At the r2SCAN meta-GGA level, melt-quenched amorphous HfO<sub>2</sub>-Al<sub>2</sub>O<sub>3</sub>-La<sub>2</sub>O<sub>3</sub>-ZrO<sub>2</sub> (molar ratio 54.5:16.2:13.6:15.6) (remark: a learned potential made the glass) shows an ε<sub>s</sub> of 17.7.
At the r2SCAN meta-GGA level, amorphous Mo59Ta41 (remark: a learned potential made the glass) shows a ρ of 12.70 g/cm3, an average coordination number of 12.8, a mean bond length of 2.936 Å and a formation energy relative to the pure elements of 0.224 eV per atom.
According to r2SCAN meta-GGA, amorphous Si95Zr5 oxynitride with 71% N (remark: a learned potential made the glass) has an ε<sub>s</sub> of 8.78.
According to r2SCAN+rVV10, amorphous Ge47Si17Te36 (remark: a learned potential made the glass) has a ρ of 4.982 g/cm3, a modulus of elasticity of 41.4 GPa, an average coordination number of 3.30, a mean bond length of 2.548 Å and a formation energy relative to the pure elements of 0.103 eV per atom.
At the r2SCAN meta-GGA level, melt-quenched amorphous Si<sub>0.39</sub>Sr<sub>0.39</sub>Mg<sub>0.22</sub>O<sub>0.96</sub>N<sub>0.29</sub> (remark: a learned potential made the glass) shows an energy of formation (E<sub>form</sub>) of -2.62 eV per atom.
At the r2SCAN with HSE06's shift level, melt-quenched amorphous SiO<sub>2</sub>-SrO-TiO<sub>2</sub> (molar ratio 70:15:15) (remark: a learned potential made the glass) shows a computed band gap energy by the Tauc method of 4.27 eV and an index of refraction (n) for 633 nm light of 1.632.
At the HSE06 hybrid DFT level, amorphous Si80Ta20 oxynitride with 33% N (remark: a learned potential made the glass) shows a computed E<sub>gap</sub> (incl. tail states) of 3.30 eV.
According to r2SCAN+rVV10, melt-quenched amorphous SiO<sub>2</sub>-B<sub>2</sub>O<sub>3</sub>-MgO-Al<sub>2</sub>O<sub>3</sub> (molar ratio 59.2:14.2:22.5:4.1) (remark: a learned potential made the glass) has a ρ of 2.391 g/cm3, a modulus of elasticity of 68.7 GPa, a mean cation coordination number of 3.93, a mean bond length of 1.679 Å and a formation energy relative to the pure elements of -2.87 eV per atom.
According to r2SCAN+rVV10, melt-quenched amorphous Si<sub>0.7</sub>H<sub>0.3</sub> (ρ = 1.919 g/cm³) (remark: a learned potential made the glass) has a modulus of elasticity of 63.7 GPa, an average coordination number of 3.98, a mean bond length of 2.356 Å, a formation energy relative to the pure elements of 0.214 eV per atom and a hydrostatic pressure P of 0.088 GPa.
At the r2SCAN meta-GGA level, melt-quenched amorphous SiO<sub>2</sub>-ZrO<sub>2</sub>-Al<sub>2</sub>O<sub>3</sub>-TiO<sub>2</sub> (molar ratio 52:27.1:13:7.9) (remark: a learned potential made the glass) shows an ε<sub>s</sub> of 8.52.
At the r2SCAN+rVV10 level, amorphous In68Sn24Zr8 oxide (remark: a learned potential made the glass) shows a ρ of 6.653 g/cm3, a modulus of elasticity of 112 GPa, a mean cation coordination number of 5.77, a mean bond length of 2.133 Å and a formation energy relative to the pure elements of -1.94 eV per atom.
At the r2SCAN with HSE06's shift level, amorphous Zn56In28Si16 oxide (remark: a learned potential made the glass) shows an index of refraction (n) for 633 nm light of 1.948.
According to r2SCAN meta-GGA, melt-quenched amorphous SnO<sub>2</sub>-Ga<sub>2</sub>O<sub>3</sub> (molar ratio 78.8:21.2) (remark: a learned potential made the glass) has an ε<sub>s</sub> of 15.0.
At the r2SCAN+rVV10 level, melt-quenched amorphous SiO<sub>2</sub>-Na<sub>2</sub>O-TiO<sub>2</sub> (molar ratio 73.4:18.3:8.3) (remark: a learned potential made the glass) shows a ρ of 2.445 g/cm3, a modulus of elasticity of 55.7 GPa, a mean cation coordination number of 4.41, a mean bond length of 1.933 Å and a formation energy relative to the pure elements of -2.85 eV per atom.
At the r2SCAN+rVV10 level, melt-quenched amorphous Ta<sub>2</sub>O<sub>5</sub>-SiO<sub>2</sub>-SrO (molar ratio 50.4:37.6:12) (remark: a learned potential made the glass) shows a ρ of 5.918 g/cm3, a modulus of elasticity of 72.0 GPa, a mean cation coordination number of 5.32, a mean bond length of 1.970 Å and a formation energy relative to the pure elements of -3.04 eV per atom.
At the r2SCAN meta-GGA level, amorphous Zr57La32Al11 oxide (remark: a learned potential made the glass) shows an ε<sub>s</sub> of 25.3.
According to r2SCAN with HSE06's shift, melt-quenched amorphous Ge<sub>44</sub>Se<sub>33</sub>Si<sub>23</sub> (remark: a learned potential made the glass) has an index of refraction (n) for 1550 nm light of 3.807.
At the r2SCAN with HSE06's shift level, melt-quenched amorphous Se<sub>42</sub>Ge<sub>29</sub>S<sub>21</sub>Sn<sub>8</sub> (remark: a learned potential made the glass; this method failed a lab check: Tauc gap, between like materials) shows a computed band gap energy by the Tauc method of 1.67 eV.
At the r2SCAN with HSE06's shift level, melt-quenched amorphous BaO-doped SiO<sub>2</sub> (14 mol% BaO) (remark: a learned potential made the glass) shows a computed band gap energy by the Tauc method of 6.63 eV and an index of refraction (n) for 633 nm light of 1.539.
At the r2SCAN+rVV10 level, melt-quenched amorphous HfO<sub>2</sub>-Al<sub>2</sub>O<sub>3</sub>-La<sub>2</sub>O<sub>3</sub>-SiO<sub>2</sub> (molar ratio 67.1:15.5:8.7:8.7) (remark: a learned potential made the glass) shows a ρ of 7.121 g/cm3, a modulus of elasticity of 133 GPa, a mean cation coordination number of 5.78, a mean bond length of 2.089 Å and a formation energy relative to the pure elements of -3.57 eV per atom.
According to r2SCAN meta-GGA, melt-quenched amorphous C<sub>15</sub>N<sub>31</sub>Si<sub>54</sub> (ρ = 2.552 g/cm³) (remark: a learned potential made the glass) has an ε<sub>s</sub> of 12.3.
At the r2SCAN meta-GGA level, melt-quenched amorphous SiO<sub>2</sub>-Al<sub>2</sub>O<sub>3</sub>-P<sub>2</sub>O<sub>5</sub>-BaO (molar ratio 54.2:19.4:19.4:6.9) (remark: a learned potential made the glass) shows an ε<sub>s</sub> of 4.85.
According to r2SCAN meta-GGA, a-Fe<sub>55</sub>B<sub>19</sub>P<sub>18</sub>Zr<sub>8</sub> (remark: a learned potential made the glass) has a ρ of 6.536 g/cm3, an average coordination number of 11.0, a mean bond length of 2.489 Å and a formation energy relative to the pure elements of -0.215 eV per atom.
At the r2SCAN meta-GGA level, a-Co<sub>72</sub>Nb<sub>16</sub>Ge<sub>12</sub> (remark: a learned potential made the glass) shows a ρ of 8.864 g/cm3, an average coordination number of 12.4, a mean bond length of 2.594 Å and a formation energy relative to the pure elements of 0.0385 eV per atom.
According to r2SCAN+rVV10, melt-quenched amorphous SiO<sub>0.24</sub>N<sub>1.17</sub> (remark: a learned potential made the glass) has a ρ of 2.958 g/cm3, a modulus of elasticity of 230 GPa, a mean cation coordination number of 4.01, a mean bond length of 1.727 Å and a formation energy relative to the pure elements of -1.33 eV per atom.
At the r2SCAN meta-GGA level, melt-quenched amorphous HfO<sub>2</sub>-Ga<sub>2</sub>O<sub>3</sub> (molar ratio 82.4:17.6) (remark: a learned potential made the glass) shows an ε<sub>s</sub> of 17.2.
At the r2SCAN+rVV10 level, melt-quenched amorphous Si<sub>0.78</sub>B<sub>0.22</sub>O<sub>0.96</sub>N<sub>0.62</sub> (remark: a learned potential made the glass) shows a ρ of 2.431 g/cm3, a modulus of elasticity of 115 GPa, a mean cation coordination number of 3.76, a mean bond length of 1.630 Å and a formation energy relative to the pure elements of -2.06 eV per atom.
According to r2SCAN meta-GGA, melt-quenched amorphous S<sub>43</sub>As<sub>34</sub>Se<sub>23</sub> (remark: a learned potential made the glass) has an ε<sub>s</sub> of 8.84.
At the r2SCAN+rVV10 level, amorphous Hf54Y46 oxide (remark: a learned potential made the glass) shows a ρ of 7.632 g/cm3, a modulus of elasticity of 129 GPa, a mean cation coordination number of 6.46, a mean bond length of 2.203 Å and a formation energy relative to the pure elements of -3.81 eV per atom.
At the r2SCAN with HSE06's shift level, melt-quenched amorphous Y<sub>2</sub>O<sub>3</sub>/Ta<sub>2</sub>O<sub>5</sub>-doped HfO<sub>2</sub> (4.9 mol% Y<sub>2</sub>O<sub>3</sub> and 3.8 mol% Ta<sub>2</sub>O<sub>5</sub>) (remark: a learned potential made the glass) shows a computed band gap energy by the Tauc method of 5.18 eV and an index of refraction (n) for 633 nm light of 2.081.
According to r2SCAN+rVV10, melt-quenched amorphous Se<sub>51</sub>As<sub>25</sub>S<sub>24</sub> (remark: a learned potential made the glass) has a ρ of 3.844 g/cm3, a modulus of elasticity of 13.0 GPa, an average coordination number of 2.25, a mean bond length of 2.341 Å and a formation energy relative to the pure elements of 0.0149 eV per atom.
At the r2SCAN+rVV10 level, amorphous Si29Ga22Ge17Te32 (remark: a learned potential made the glass) shows a ρ of 4.698 g/cm3, a modulus of elasticity of 52.1 GPa, an average coordination number of 3.54, a mean bond length of 2.534 Å and a formation energy relative to the pure elements of 0.0108 eV per atom.